Computed values

At the GGA-PBEsol level, rock salt scandium monoantimonide shows a B0 of 73 GPa. Experiment gives it a bulk modulus of 58 GPa.